Simulation summary

We ran DFT (LDA) on orthorhombic Co<sub>2</sub>Br<sub>5</sub>Cl in No. 38 (remark: doubtful: it includes the strain energy of another functional's geometry) and found that its energy of mixing from CoCl3 and CoBr3 in the P63/mcm structure is -0.245 meV/atom.